Calculated properties

[TASK] an O vacancy near the interface of amorphous SiO2 on β-Ga2O3(-201), 1.0 Å into the β-Ga2O3 from interface 1, at a site bonded to 3 Ga (remark: one site in one model; a metastable level in HSE06; the same calculation in HSE06 missed its lab check): ε(+2/+1) − E_VBM(β-Ga2O3) = 1.73 eV, ε(+1/0) − E_VBM(β-Ga2O3) = 1.53 eV
[HISS] an O vacancy with added S near the interface of amorphous Al2O3 on β-Ga2O3(-201), 1.1 Å into the amorphous Al2O3 from interface 1 (remark: one site in one model; the passivant doesn't stay bonded at the defect; includes a wider rearrangement of the stack; its depth differs with its charge; the same calculation in HSE06 missed its lab check): ε(+6/+4) − E_VBM(β-Ga2O3) = 2.60 eV